First-principles data

Task: estimate the HSE06-D3(BJ)//r2SCAN+rVV10 result for the reaction MoOCl4 → MoOCl3* + Cl* (opening one of the surface's Si-O bonds) on amorphous SiO2 with 4.1 F per nm² (1.45 nm² cell) (remark: r2SCAN+rVV10 missed its lab check on barriers; a higher saddle may lie on the way; one patch of a glass that a learned potential made; the slab has a lower form).
Answer: activation barrier (from the adsorbed state) 1.39 eV and transition-state energy (relative to the separated reactants) 0.51 eV

Task: estimate the r2SCAN+rVV10 result for the reaction CHO2* + H2 → HCOOH + H* at a full inhibitor layer of HCOOH (bound by HCOOH → CHO2* + ½ H2; 5.6 per nm²) on bare TiN(100) slab (slab cell with a surface area of 1.78 nm²) (remark: this method missed its lab check on layers' densities and losses; a higher saddle may lie on the way).
Answer: activation barrier (from the adsorbed state) 1.96 eV and transition-state energy (relative to the separated reactants) 1.88 eV

Q: What does r2SCAN+rVV10 give for the reaction O-H* + CoCp(CO)2 → O-Co(CO)2* + CpH (CoCp(CO)2 = dicarbonyl(cyclopentadienyl)cobalt) on amorphous HfO2 with 6.7×10¹⁴ OH/cm² (slab cell with a surface area of 1.19 nm²) (remark: this method missed its lab check on barriers; one patch of a glass that a learned potential made; other bonds change too; the saddle may be that of another motion)?
A: The activation barrier (from the adsorbed state) is 2.00 eV and the transition-state energy (relative to the separated reactants) is 0.99 eV.

Q: What does ωB97M-V//r2SCAN+rVV10 give for the reaction N-H* + Hf(NEtMe)4 → N-Hf(NEtMe)3* + HNEtMe (Hf(NEtMe)4 = tetrakis(ethylmethylamido)hafnium) on non-crystalline Si3N4 with areal densities of 4.3 F and 4.3 NH per square nanometre (slab cell with a surface area of 1.16 nm²) (remark: r2SCAN+rVV10 missed its lab check on barriers; crowded by its periodic images; its edge-sharing tetrahedra may be unusually reactive; one patch of a glass that a learned potential made; the slab has a lower form)?
A: The activation barrier (from the adsorbed state) is 0.85 eV and the transition-state energy (relative to the separated reactants) is -0.66 eV.

Q: What does r2SCAN+rVV10 give for the reaction [C6H17N2Si]* + Ru(EtCp)2 → EtCp* + [C6H17N2Si]Ru(EtCp)* (Ru(EtCp)2 = bis(ethylcyclopentadienyl)ruthenium) at a full inhibitor layer of bis(dimethylamino)dimethylsilane (bound by SiMe2(NMe2)2 → SiC6H17N2* + ½ H2; 0.7 per nm²) on bare Co(0001) (1.47 nm² cell) (remark: not checked against measurements; from a constrained structure, not a true saddle)?
A: The activation barrier (from the adsorbed state) is 2.45 eV.

Q: What does rev-vdW-DF2//r2SCAN+rVV10 give for the reaction WF6 → WF5* + F* at a full inhibitor layer of acetylacetone (enol) (bound by Hacac → C5H7O2* + ½ H2; 2.7 per nm²) on clean (110) surface of tungsten (slab cell with a surface area of 1.48 nm²) (remark: not checked against measurements; the adsorbed precursor is ionized, so this holds only at about one per cell; the inhibitors move aside, over an unknown barrier; the top may be a constrained point on the way into the layer)?
A: The activation barrier (from the adsorbed state) is 1.68 eV.

Q: What does RPBE//r2SCAN+rVV10 give for the reaction C5H9O2* → C5H9O* + O* at a full inhibitor layer of pivalic acid (bound by tBuCOOH → C5H9O2* + ½ H2; 3.4 per nm²) on clean (111) surface of copper (slab cell with a surface area of 1.48 nm²) (remark: r2SCAN+rVV10 missed its lab check on layers' densities and losses)?
A: The activation barrier is 2.25 eV.

Task: estimate the RPBE//r2SCAN+rVV10 result for the reaction C11H19O2* + H2O → Hthd + OH* at a full inhibitor layer of 2,2,6,6-tetramethyl-3,5-heptanedione (enol) (bound by Hthd → C11H19O2* + ½ H2; 1.9 per nm²) on clean (0001) surface of ruthenium (slab cell with a surface area of 1.57 nm²) (remark: r2SCAN+rVV10 missed its lab check on layers' densities and losses; the reference surface relaxed to a lower form).
Answer: activation barrier (from the adsorbed state) 0.52 eV, transition-state energy (relative to the separated reactants) 0.11 eV, reaction energy (from the separated reactants to the adsorbed products) 0.06 eV, reaction energy (from the separated reactants to the separated products) -3.16 eV and desorption energy of the gaseous product -3.22 eV

Task: estimate the HSE06-D3(BJ)//r2SCAN+rVV10 result for the reaction Ru(PhEt)(Et-chd) → C16H21Ru* + H* (by C-H scission; Ru(PhEt)(Et-chd) = (1-ethyl-1,4-cyclohexadiene)(ethylbenzene)ruthenium) on amorphous MoO3 with 4.1 OH per nm² (a model of molybdenum's native oxide) (1.46 nm² cell) (remark: r2SCAN+rVV10 missed its lab check on barriers; a lower path may exist; from a constrained structure, not a true saddle; its electronic state is in doubt; one patch of a glass that a learned potential made).
Answer: activation barrier (from the adsorbed state) 1.62 eV and transition-state energy (relative to the separated reactants) -0.58 eV

Task: estimate the r2SCAN+rVV10 result for the reaction O-H* + MoCl5 → O-MoCl4* + HCl on Si0.5Ge0.5(100) with Si-OH and Ge-H on every dimer, zigzagging between the two sides of the row (slab cell with a surface area of 1.22 nm²) (remark: this method missed its lab check on barriers; one random arrangement of the alloy).
Answer: activation barrier (from the adsorbed state) 0.67 eV and transition-state energy (relative to the separated reactants) -0.99 eV

Q: What does optB88-vdW//r2SCAN+rVV10 give for the reaction Mo(cht)(CO)3 → MoC10H8O3* (in which its C bonds to the surface's N; Mo(cht)(CO)3 = tricarbonyl(cycloheptatriene)molybdenum) on bare TaN(100) (cubic, distorted) (slab cell with a surface area of 1.54 nm²) (remark: r2SCAN+rVV10 missed its lab check on barriers; a structure isn't fully relaxed; its electronic state is in doubt; the adsorbed molecule has a nearly broken bond; the ideal slab's distortion is peculiar to this cell)?
A: The activation barrier (from the adsorbed state) is 1.73 eV.

Task: estimate the optB88-vdW//r2SCAN+rVV10 result for the reaction Ru(tmm)(CO)3 → Ru(tmm)(CO)2* + CO (Ru(tmm)(CO)3 = tricarbonyl(trimethylenemethane)ruthenium) on Si(100)-(2×1) with two Cl per dimer, one on each dimer atom (slab cell with a surface area of 1.18 nm²) (remark: r2SCAN+rVV10 missed its lab check on barriers).
Answer: activation barrier (from the adsorbed state) 1.74 eV and transition-state energy (relative to the separated reactants) 1.26 eV

Task: estimate the rev-vdW-DF2//r2SCAN+rVV10 result for the reaction Ru(chd)(CO)2* + H2 → Ru(chd)(CO)(H2)* + CO on amorphous Al2O3 at an OH density of 7.2 per nm² with adsorbed Ru(chd)(CO)2*, formed by loss of CO from Ru(chd)(CO)3 (slab cell with a surface area of 1.11 nm²) (remark: not checked against measurements; one patch of a glass that a learned potential made; the ligand could probably leave far faster unaided; the slab has a lower form).
Answer: activation barrier (from the adsorbed state) 1.88 eV and transition-state energy (relative to the separated reactants) 1.78 eV

Task: estimate the r2SCAN+rVV10 result for the reaction C6H13S* → C6H13* + S* at a full inhibitor layer of hexanethiol (bound by HexSH → C6H13S* + ½ H2; 5.9 per nm²) on clean (110) surface of molybdenum (slab cell with a surface area of 1.54 nm²) (remark: this method missed its lab check on layers' densities and losses).
Answer: activation barrier 0.72 eV

Task: estimate the optB88-vdW//r2SCAN+rVV10 result for the reaction Si-H* + MoF6 → Si-MoF5* + HF on (0001)-oriented 4H-SiC whose topmost Si atoms each carry one chemisorbed H (slab cell with a surface area of 0.98 nm²) (remark: r2SCAN+rVV10 missed its lab check on barriers; an electron probably moves on adsorption; its electronic state is in doubt; on the hexagonally stacked one of this polytype's two terraces).
Answer: activation barrier (from the adsorbed state) 2.52 eV

Q: What does HSE06-D3(BJ)//r2SCAN+rVV10 give for the reaction C3H9Si* + H2O → C3H10OSi + H* at a full inhibitor layer of (dimethylamino)trimethylsilane (bound by SiMe3(NMe2) + H* → SiC3H9* + C2H7N; 2.8 per nm²) on wurtzite CoO(0001) with 5.7 bridging OH per nm² (a model of cobalt's native oxide) (1.40 nm² cell) (remark: r2SCAN+rVV10 missed its lab check on layers' densities and losses; a higher saddle may lie on the way; a lower path may exist; includes a rearrangement of the surface; the saddle covers only part of the step)?
A: The activation barrier (from the adsorbed state) is 1.40 eV.

Task: estimate the rev-vdW-DF2//r2SCAN+rVV10 result for the reaction O-H* + Ta(NMe2)5 → O-Ta(NMe2)4* + HNMe2 (Ta(NMe2)5 = pentakis(dimethylamido)tantalum) on amorphous-like RuO2 layer on Ru(0001) with 3.8 surface OH per nm² (modelling Ru's native oxide) (slab cell with a surface area of 1.57 nm²) (remark: r2SCAN+rVV10 missed its lab check on barriers; a structure isn't fully relaxed; its electronic state is in doubt; one patch of a glass that a learned potential made).
Answer: activation barrier (from the adsorbed state) 0.04 eV and transition-state energy (relative to the separated reactants) -1.98 eV

Q: What does r2SCAN+rVV10 give for the reaction C5H4N* + H2 → pyridine + H* at a full inhibitor layer of pyridine (bound by pyridine → C5H4N* + H*; 3.8 per nm²) on clean (001) surface of C54-TiSi2 (slab cell with a surface area of 1.57 nm²) (remark: this method missed its lab check on layers' densities and losses; a higher saddle may lie on the way; other bonds change too; the slab has a lower form)?
A: The activation barrier (from the adsorbed state) is 1.33 eV and the transition-state energy (relative to the separated reactants) is 1.19 eV.

Task: estimate the ωB97M-V//r2SCAN+rVV10 result for the reaction Ru(dmpd)* + H2 → RuH* + Hdmpd on Ru(dmpd)2-dosed a-Ta2O5, 4.7 OH/nm², i.e. O-H* + Ru(dmpd)2 → O-Ru(dmpd)* + Hdmpd (slab cell with a surface area of 1.27 nm²) (remark: not checked against measurements; one patch of a glass that a learned potential made; the precursor's own reaction is doubtful; the reference surface relaxed to a lower form; the saddle covers only part of the step; the slab has a lower form).
Answer: activation barrier (from the adsorbed state) 0.30 eV and transition-state energy (relative to the separated reactants) -0.19 eV